Computed values

crystal & system & theory & remark & size of the vacuum-level shift from one face to the other [eV] & IE shift vs. bare film (from bulk E$_v$, avg. of both faces) [eV] \\
\hline
unsupported 6-cation-layer Hf$_{0.5}$Zr$_{0.5}$O$_2$ ($\bar{1}$11) slab cleaved from the monoclinic P21/c phase & alternating Hf and Zr planes, 2 H$_2$O adsorbed per 44 Å² cell on each surface & r2SCAN+rVV10 & not checked against measurements; sensitive to the arrangement of H & 0.04 & -0.64 \\